Computed values

compound	symmetry	theory	result
Lu$_4$Hf$_3$O$_{12}$	P$\bar{1}$	HSE06	calculated smallest direct band-gap energy E$_g$,dir 6.21 eV; calculated band-gap energy (incl. SOC) 6.18 eV; calculated E$_g$^dir (with SOC) 6.18 eV
Cu2CdGeSe2S2	Fmm2	HSE06	calculated smallest direct band-gap energy E$_g$,dir 1.22 eV; calculated band-gap energy (incl. SOC) 1.20 eV